low-density amorphous structure of InGaZnO4 at 5.24 grams per cubic centimetre, O atom (bonded to 2 In, 1 Ga and 1 Zn; 2.59 Å from the defect) at an O vacancy holding two H (charge 0; as two H on metals; the missing O was bonded to 2 In and 2 Zn; nearest metals In at 1.9 Å, In at 2.2 Å, Zn at 2.3 Å, Zn at 2.3 Å and Ga at 3.4 Å); r2SCAN (remark: such values missed their lab check; a learned potential made the glass); ¹⁷O quadrupolar coupling constant C_Q 2.20 MHz; ηQ 0.52